DFT results

When orthorhombic LiLa2S3 [Pnma, #62] is calculated with r2SCAN, the E_f is -2.23 eV/atom.
When tetragonal CTe2 [I-42d, #122] (no spin) is calculated with r2SCAN+rVV10, the atomic volume is 24.6 Å^3/atom.
When the (110) surface of Zr3S [P42/n] is calculated with r2SCAN, the work function is 3.13 eV.
We ran r2SCAN on interstitial Be in CoP3 [Im-3] and found that its lattice volume expansion due to a single beryllium interstitial is 5.3 Å³ and its Be-induced change in net cell magnetic moment (one atom added) is 0.00 μ_B.
We ran the study of adsorption in HSE06 (starting from r2SCAN+rVV10's structures) on the cubic SiAs4Se8 (100) surface [F-43m, #216] and found that its hybrid-DFT (HSE06) adsorption energy for *O is 1.45 eV, its hybrid-DFT (HSE06) adsorption energy for *S is 1.24 eV and its ΔΔE_ads(O − S) from HSE06 hybrid DFT is 0.21 eV.
We ran r2SCAN on cubic Ti2C [Fd-3m, #227] and found that its shear modulus G is 79.6 GPa and its modulus of elasticity in tension is 203 GPa.
We ran r2SCAN on monoclinic NiVO4 [C2/c, #15] and found that its bulk modulus K is 98 GPa.
When hexagonal HfTe [P-6m2, #187] is calculated with r2SCAN (remark: with most of the surface rearranged), the Wulff-averaged surface energy is 0.80 J m-2, the relative area of the most exposed facet family in the Wulff construction is 85 %, the flatness of the Wulff construction is 1, the elongation of the crystal's equilibrium form is 1.77, the sphericity of the Wulff shape is 0.89 and the formation energy of a 5 nm nanoparticle is -0.610 eV/atom.
We ran RPBE on the orthorhombic ScIr5 (131) surface [Cmmm, #65] (remark: on (131), with the saddle 0.02 eV below the gas) and found that its dissociative adsorption barrier of gas-phase CO2 (RPBE) is 0.00 eV.
We ran r2SCAN on SrAg26F27 [Fm-3m] and found that its magnetization M is 0.00 μB per atom.
When tetragonal ScHfSb [P4/nmm, #129] is calculated with r2SCAN+rVV10, the elongation of the crystal's equilibrium form is 1, the flatness of the Wulff construction is 1.4, the relative area of the most exposed facet family in the Wulff construction is 31 %, the Wulff-averaged surface energy is 1.37 J m-2, the formation energy of a 5 nm nanoparticle is -0.521 eV/atom and the sphericity of the Wulff shape is 0.92.
We ran HSE06 on orthorhombic PtSiS [Pca2_1, #29] and found that its magnetization M is 0.00 μB per atom.